DFT results

ZnBeS<sub>2</sub> in Pna2<sub>1</sub> / DFT-r2SCAN / electron band mass 0.51 m_e